First-principles data

crystal, symmetry, system, functional, remark, result, experiment
CdZn2Ga, No. 123, at the lattice parameters of AuZn2Ga, HISS, doubtful, mean Fermi velocity 14.61 10⁵ m/s, -
Sc3ZrO, No. 221, -, DFT-PBEsol, -, Poisson's ratio (Hill average) 0.310; longitudinal speed of sound in a polycrystal 5.814 km/s; transverse speed of sound in a polycrystal 3.050 km/s; elastic Debye temperature 388.8 K, -
Hf2N2O, I4/mmm, -, DFT-PBEsol, without LO-TO splitting, highest zone-center phonon 797 cm-1, -
SrNiC, No. 131, -, PET-OMat-S (machine-learned potential), -, highest zone-centre vibration of the computed cell 745.2 cm⁻¹, -
Pb3CdS2Se2, No. 160, uniaxial [11-20] strain of -4.5%, DFT-HSE06, without LO-TO splitting, highest zone-center phonon 252 cm-1, -
Li3Au3HF5, No. 8, -, DFT-HSE06, -, computed band gap 1.86 eV, -
Cd2Zn3S2Se3, Imm2, "-2.25% uniaxial strain along [010], other dimensions held", MACE-MPA-0 (machine-learned potential), -, "energy relative to the unstrained cell 3.537 meV/atom; uniaxial stress, positive in tension -2.092 GPa", -
Be2Hg2STe3, No. 25, -, PET-MAD-S 1.6 (machine-learned potential), -, volume 26.3 Å³/atom, -
LaScRh, No. 129, -, DFT-HSE06, -, formation energy -0.75 eV/atom, -
SrZrPt2Zn2, No. 164, -, DFT-HSE06, -, computed band gap 0.00 eV, -
PdInSn, No. 46, -, DFT-HSE06, -, lowest optical phonon at the zone centre (negative if imaginary) 78.18 cm⁻¹, -
MgGeS3, No. 148, -, MACE-MPA-0 (machine-learned potential), without LO-TO splitting, highest zone-center phonon 326 cm-1, -
InPO4 (indium(III) phosphate), No. 65, +1.8% shear deformation between [010] and [100], M06, -, computed band gap 3.61 eV, "unstrained InPO4 (orthorhombic, Cmcm): band gap 4.5 eV"
Zr3Ti3MnCo2Pd3, No. 35, -, DFT-r2SCAN, -, mean distance from Mn to its 4 nearest neighbours 2.515 Å, -
AgTlSnCl5F, No. 1, -, DFT-PBEsol, -, mean electronic relative permittivity 3.533; long-wavelength refractive index (mean over directions) 1.880, -
WAs, P4/nmm, -, PET-OMAD-S (machine-learned potential), -, volume 15.4 Å³/atom, -
BeZn3Se4, No. 160, -, PBEsol+D3(BJ), doubtful: it includes the strain energy of another functional's geometry, formation energy -0.60 eV/atom, -
YSeF (yttrium selenide fluoride), No. 129, -, DFT-PBEsol, -, lowest optical phonon at the zone centre (negative if imaginary) 99.01 cm⁻¹, -
Pd2GeO6, No. 12, -, r²SCAN+rVV10, -, volume 11.2 Å³/atom, -
Be2SnSiP4, I-4, -, PBEsol on HSE06 bands+SOC, -, electron mobility at 300 K (mean over directions) 528.4 cm²/(V s); electron mobility at 300 K (in the basal plane) 643.9 cm²/(V s); electron mobility at 300 K (along c) 297.5 cm²/(V s); hole mobility at 300 K (mean over directions) 456.2 cm²/(V s); hole mobility at 300 K (in the basal plane) 464.3 cm²/(V s); hole mobility at 300 K (along c) 440.0 cm²/(V s), -
AgAlSTe, No. 9, -, DFT-PBEsol, -, formation energy -0.50 eV/atom, -
TiMnRhPb, No. 216, -, DFT-PBEsol, -, bulk modulus 189 GPa, -
Sc2Al3N5, Imm2, -, DFT-r2SCAN, -, volume 11.9 Å³/atom, -
rock-salt NaCl, Fm-3m, "+2.4% biaxial strain in the (110) plane, other dimensions held", PET-OMAD-S (machine-learned potential), -, "energy relative to the unstrained cell 4.575 meV/atom; mean in-plane stress, positive in tension 1.303 GPa", -
SrZnAsI, No. 166, -, vdW-DF3-opt1, -, volume 29.0 Å³/atom, -
NaTiSe2, No. 119, -, DFT-r2SCAN, without LO-TO splitting, highest zone-center phonon 321 cm-1, -
SrCaAuSb, No. 216, "under uniaxial strain of +1.5% in the [100] direction, other dimensions fixed", LDA (VWN), -, computed smallest direct gap 0.401 eV, -
RbMgBi, No. 129, "(110) biaxial strain, ε = -0.75%", DFT-HSE06, -, strain normal to the (110) plane 0.337 %, -
WFe5, No. 189, -, DFT-HSE06, -, elastic constant C33 617.5 GPa; elastic constant C44 168.8 GPa; Poisson's ratio (Hill average) 0.283; longitudinal speed of sound in a polycrystal 6.804 km/s; transverse speed of sound in a polycrystal 3.742 km/s; elastic Debye temperature 563.6 K, -
Co2NiSi3P6, No. 5, "(010) biaxial strain, ε = +2.4%", SevenNet-0 (machine-learned potential), doubtful: it relaxed to a cell whose proportions differ from the given one's by over 8%, "energy relative to the unstrained cell 8.137 meV/atom; mean in-plane stress, positive in tension 3.603 GPa", -
K4SnGeSe2Te2, No. 6, -, DFT-r2SCAN, -, lowest optical phonon at the zone centre (negative if imaginary) 34.01 cm⁻¹; mean electronic relative permittivity 5.889; long-wavelength refractive index (mean over directions) 2.427, -
Sr2LaFeRu2O9, No. 164, -, r²SCAN+rVV10, -, density of states within about 0.4 eV of the Fermi level 0.185 states/eV per atom; spin polarisation near the Fermi level -97.69 %; largest spin moment on one atom 3.855 μB, -